HSE06 hybrid DFT run on c-Si, Ag_Si, charge 0, spin 1/2, about Cs symmetry, nucleus: Ag with 4 Si at 2.45 to 2.48 Å, part of the defect, 2.47 Å from the atom with the most spin (remark: transition-metal guests' couplings missed their lab check; not the lowest state that a search found; not HSE06's ground state; may be spin-contaminated; sensitive to the k-mesh; rough, as it's sensitive to the k-mesh) finished: silver-107 anisotropic hyperfine interaction parameter b (with A∥ = a + 2b) = 34.5 MHz